Compound; Symmetry; Case; Functional; Remark; Result
(001)-oriented NiAl12 surface; No. 204; 3.7 Å film; PBEsol; -; surface energy 1.11 J/m^2
Ag4Al3; Immm; (100) surface, 6.1 Å film; PBEsol; -; surface energy 1.18 J/m^2
Na3InSb2; P21/c; Ge substituting for Sb (site 3 of 4), 1 in 16; SevenNet-l3i5 (machine-learned potential); -; substitutional energy 0.80 eV
Sc2PdAg; Fm-3m; -; r2SCAN+rVV10+SOC; -; V/N 18.6 Å³/atom
Y3IrCu2Al3; P-62m; -; HSE06; doubtful: it includes the strain energy of another functional's geometry; ΔHf -0.67 eV/atom
ScTiCu4InGa; No. 123; -; PBEsol; -; "density of states within about 0.4 eV of the Fermi energy 0.649 states/eV per atom; ΔE_mix vs. P4/mmm ScTiCu4In2 and P4/mmm ScTiCu4Ga2 20.23 meV atom⁻¹"
Co8InGaAl6; No. 69; -; PBEsol; -; ΔHf -0.47 eV/atom
(110)-oriented ScTi2Ru3 surface; No. 123; 8.7 Å film; mBEEF; doubtful; density of states within about 0.2 eV of the Fermi energy 0.727 states/eV per atom
La2Ni3MnGe4; P-4m2; -; PBEsol+DMFT; -; "max. long-lived d moment (PM state) 3.197 μ_B; max. instantaneous d moment 3.433 μ_B"
(100)-oriented NaMg2AlS4 surface; No. 121; 6.0 Å film; r2SCAN+rVV10; -; electron affinity χ 3.45 eV
Sr3MgC8; Cm; -; HSE06; -; "mean interatomic distance between magnesium and its 9 nearest neighbouring atoms 2.721 Å; mean interatomic distance between strontium and its 9 nearest neighbouring atoms 2.922 Å"
Hf3Ti7Ga3Sb3; No. 189; Ge_Sb, 1 in 6; vdW-DF3-opt1; -; substitutional energy -0.59 eV
SbSeCl; No. 156; ultrathin sheet, 4 layers; r2SCAN; doubtful; vacuum work function 4.32 eV
Y3CuSnSeS6; No. 173; far pair; HSE06; -; "calculated largest energy gap near the Fermi level 2.602 eV; calculated ε(lowest unoccupied) − ε(highest occupied) 2.602 eV; pair interaction energy E_int (negative values indicate attraction) -0.049 eV"
CrRh2Se4; No. 2; neutral Va_Rh, 28-atom cell, from the pure elements; MACE-MPA-0 (machine-learned potential); -; formation energy 0.51 eV
Cd5HgS3Se3; No. 8; -; r2SCAN; -; average electron effective mass 0.10 m_0
Sn2Ge8Se3S3Te4; Amm2; -; PET-MAD-S 1.6 (machine-learned potential); -; Γ-point frequency of the computational cell's topmost phonon branch 259.2 cm-1
Mg2GaAl3O8; No. 160; neutral Va_Mg (6-fold site), 56-atom cell, from the pure elements; PBEsol; -; formation energy 8.86 eV
TaTe2Br2; C2/m; (010) surface, 12.5 Å film; HISS; -; density of states within about 0.2 eV of the Fermi energy 0.257 states/eV per atom
(110)-oriented Pb3Sn2SeTe4 surface; No. 139; 9.5 Å film; r2SCAN; -; IP 4.38 eV
Rh2Pd; No. 139; -; PET-MAD-S 1.6 (machine-learned potential); -; "elastic stiffness constant C44 138.9 GPa; isotropic Poisson ratio (VRH) 0.292; longitudinal acoustic velocity (polycrystalline average) 5.499 km s⁻¹; transverse acoustic velocity vT in polycrystalline form 2.982 km s⁻¹; Debye characteristic temperature from elastic data 409.4 K"
Sr2MnPt3Si4; No. 21; -; r2SCAN+rVV10; -; "density of states within about 0.4 eV of the Fermi energy 0.425 states/eV per atom; DOS spin polarization near EF 1.03 %; maximum site-projected spin moment 3.644 μ_B"
VMn3Te8; -; Cr_Mn in a sheet, 1 in 9; HSE06; doubtful; net μ_spin per cell 32.05 μ_B
ScHfPd6; No. 194; neutral Va_Hf, 32-atom cell, from the pure elements; MS0; doubtful: it includes the strain energy of another functional's geometry; formation energy 5.98 eV
TiClI2; No. 40; Hf_Ti, 1 in 8; r2SCAN+rVV10; doubtful: the cells may differ in a second way, such as a distortion that only some of them made, so their differences needn't come from the stated change; "density of states within about 0.4 eV of the Fermi energy 0.414 states/eV per atom; DOS spin polarization near EF 60.46 %; maximum site-projected spin moment 1.013 μ_B"
Ba3SiO5; No. 140; Fe_Si, 1 in 4; PBEsol; -; "net μ_spin per cell 4 μ_B; maximum site-projected spin moment 2.740 μ_B"
MgZn5S5Se; No. 6; neutral Va_S (site 2 of 5), 24-atom cell; HISS; -; "calculated largest energy gap near the Fermi level 2.363 eV; calculated ε(lowest unoccupied) − ε(highest occupied) 2.363 eV"
EuCoGe3; No. 107; Al_Ge (6-fold site), 1 in 15; r2SCAN; -; "density of states within about 0.4 eV of the Fermi energy 1.231 states/eV per atom; DOS spin polarization near EF 68.16 %; net μ_spin per cell 33.47 μ_B; maximum site-projected spin moment 6.742 μ_B"
(110)-oriented IrCuO4 surface; No. 109; 4.4 Å film; HISS; doubtful; calculated band-gap energy 0.23 eV
(010)-oriented CsBr3 surface; No. 62; 13.1 Å film; HSE06; -; electron affinity χ 3.43 eV
stannite Cu2HgSiTe4; No. 121; Nb_Hg, 1 in 5; r2SCAN; -; "unit cell dimension a 6.150 Å; unit cell dimension c 11.86 Å; doped-site bond distance d_avg, averaged over the 4 nearest neighbours 2.748 Å; volume change per atom 0.130 %"
BeCdHgS3; P3m1; (11-20) surface, 7.8 Å film; revTPSS; -; electron affinity χ 4.08 eV